Computed values

Q: What does HSE06 give for a near-interface Ga dangling bond (three As neighbours) with an extra F, HfO$_{2}$ on GaAs(110) (0.9 Å into the GaAs from interface 2, lower (110) face of GaAs against HfO$_{2}$) (remark: one site in one model; the site was built around H, so may be tight; a lower structure may be missing; the passivant also bonds to other atoms; not checked against measurements)?
A: The E$_{pass}$ (vs. F$_{2}$ molecules, E$_{F}$ at GaAs midgap, exothermic if negative) is -4.08 eV and the ΔE$_{pass}$ for HF → 1/2 H$_{2}$ passivation (exothermic < 0), E$_{F}$ at midgap of GaAs is -1.18 eV.

Task: estimate the HSE06 result for a dangling bond on a Ge atom back-bonded to three Ge atoms, with F added, near the interface between GeO$_{2}$ and Ge(001) (depth in Ge = 0.8 Å, relative to interface 1) (remark: one site in one model; the site was built around H, so may be tight; a lower structure may be missing; not checked against measurements).
Answer: energy change on passivation, with atoms exchanged with F$_{2}$ molecules and the Fermi level at the centre of the germanium band gap (negative if energy is released) -3.23 eV and passivation reaction energy ΔE$_{r}$ (products minus reactants, HF source, 1/2 H$_{2}$ by-product, E$_{F}$ at mid-gap of Ge) -0.33 eV

Task: estimate the HISS result for C on O's site with added F near the interface of amorphous SiO2 on amorphous InGaZnO4 (model 2) (6.6 Å into the amorphous InGaZnO4 from interface 1) (remark: one site in one model; includes a wider rearrangement of the stack; an unsure charge correction; not checked against measurements).
Answer: energy change on passivation, atoms exchanged with F$_{2}$ molecules, Fermi level at midgap of amorphous InGaZnO$_{4}$ (negative if exothermic) -1.71 eV and energy of reaction for passivation from HF with 1/2 H$_{2}$ given off, Fermi energy at midgap of amorphous InGaZnO$_{4}$ (negative = exothermic) 1.33 eV

Q: What does HSE06 give for an O vacancy with added F near the interface of Al2O3 on Ge(001) (0.4 Å into the amorphous Al2O3 from interface 1, the upper (001) face of Ge against Al2O3) (remark: one site in one model; includes a wider rearrangement of the stack; not checked against measurements)?
A: The energy change on passivation, with atoms exchanged with F$_{2}$ molecules and the Fermi level at the centre of the germanium band gap (negative if energy is released) is -3.51 eV and the passivation reaction energy ΔE$_{r}$ (products minus reactants, HF source, 1/2 H$_{2}$ by-product, E$_{F}$ at mid-gap of Ge) is -0.61 eV.